When a surface Ru atom (bonded to 9 Ru, and to Cl of the adsorbate; level with the adsorbate-free surface's top heavy atom; one of 3 alike) beside reacted BCl3 (split into BCl2 (on Ru) and Cl (on Ru)) on uncovered (0001) face of ruthenium (0.99 nm⁻² coverage) is calculated with r²SCAN ΔSCF on r²SCAN+rVV10 geometries (remark: its lab check passed, but had no case like this; other products may be lower), the Ru 3d5/2 core-level binding energy relative to EF (calibrated against one experimental peak) is 279.74 eV, the Ru 3d5/2 core-level shift with respect to the substrate line is -0.25 eV, the initial-state part of BE(Ru 3d5/2) − BE(substrate Ru 3d5/2) is -0.20 eV and the final-state term of ΔEB(Ru 3d5/2) relative to the substrate peak is -0.05 eV.
We ran RPBE ΔSCF on r²SCAN+rVV10 geometries on a surface Ru atom (bonded to 6 Al and 4 Ru, and to S of the adsorbate; 0.1 Å above the adsorbate-free surface's top heavy atom; one of 2 alike) beside intact adsorbed EtSH on pristine RuAl (110) facet (1.00 nm⁻² coverage) (remark: its lab check passed, but had no case like this; its calibration, in a metal, may not carry over; at best metastable, as a reacted form is lower) and found that its Ru 3d5/2 core-level binding energy relative to EF (calibrated against one experimental peak) is 278.91 eV.